First-principles data

According to r²SCAN+rVV10, a vacuum-separated HfO2 (100) slab containing 4 cation layers and constructed from the monoclinic structure (space group P21/c) (clean surface) (remark: this method missed its lab check) has a (d_1,2 − d_bulk)/d_bulk for cation planes numbered from the surface (mean over both sides of the slab) of -2.4 % and a (d_2,3 − d_bulk)/d_bulk for cation planes numbered from the surface (mean over both sides of the slab) of 0.3 %.
According to r²SCAN+rVV10, a free-standing (110) film of 8 cation layers cut from monoclinic (P21/c) ZrO2 (1×2 cell, bare) (remark: this method missed its lab check) has a (d_1,2 − d_bulk)/d_bulk for cation planes numbered from the surface (mean over both sides of the slab) of -16.6 %, a (d_2,3 − d_bulk)/d_bulk for cation planes numbered from the surface (mean over both sides of the slab) of 7.5 %, a (d_3,4 − d_bulk)/d_bulk for cation planes numbered from the surface (mean over both sides of the slab) of -5.4 % and a (d_4,5 − d_bulk)/d_bulk for cation planes numbered from the surface (mean over both sides of the slab) of 3.2 %.
At the r²SCAN+rVV10 level, a free-standing (210) film of 8 cation layers cut from antipolar orthorhombic (Pbca) Hf0.5Zr0.5O2 (indexed on a 10.0 × 5.2 × 5.1 Å cell, Hf and Zr in alternate planes, bare) (remark: this method missed its lab check) shows a percentage change from bulk in the separation of cation layers 1 and 2 (labelled from the surface whose vacuum level is higher) of -17.9 %, a percentage change from bulk in the separation of cation layers 2 and 3 (labelled from the surface whose vacuum level is higher) of 8.5 %, a percentage change from bulk in the separation of cation layers 3 and 4 (labelled from the surface whose vacuum level is higher) of -5.4 %, a percentage change from bulk in the separation of cation layers 4 and 5 (labelled from the surface whose vacuum level is higher) of 3.0 %, a percentage change from bulk in the separation of cation layers 5 and 6 (labelled from the surface whose vacuum level is higher) of -5.5 % and a percentage change from bulk in the separation of cation layers 6 and 7 (labelled from the surface whose vacuum level is higher) of 8.4 %.
At the r²SCAN+rVV10 level, a free-standing (001) film of 4 cation layers cut from brookite (Pbca) TiO2 (indexed on a 9.2 × 5.4 × 5.1 Å cell, bare) (remark: this method missed its lab check) shows a (d_1,2 − d_bulk)/d_bulk for cation planes numbered from the surface (mean over both sides of the slab) of -2.7 % and a (d_2,3 − d_bulk)/d_bulk for cation planes numbered from the surface (mean over both sides of the slab) of 3.7 %.
At the r²SCAN+rVV10 level, an isolated Al2O3(010) slab of 10 cation layers built from the θ phase (C2/m) (orientation given in the axes of a 11.8 × 2.9 × 5.6 Å cell, both faces clean) (remark: this method missed its lab check) shows a (d_1,2 − d_bulk)/d_bulk for cation planes numbered from the surface (mean over both sides of the slab) of 0.2 %, a (d_2,3 − d_bulk)/d_bulk for cation planes numbered from the surface (mean over both sides of the slab) of 0.0 %, a (d_3,4 − d_bulk)/d_bulk for cation planes numbered from the surface (mean over both sides of the slab) of 0.6 %, a (d_4,5 − d_bulk)/d_bulk for cation planes numbered from the surface (mean over both sides of the slab) of -0.1 % and a (d_5,6 − d_bulk)/d_bulk for cation planes numbered from the surface (mean over both sides of the slab) of 0.2 %.